Ir2Sb (space group Fm-3m) was studied in r²SCAN, where its volume equals 18.2 Å³/atom.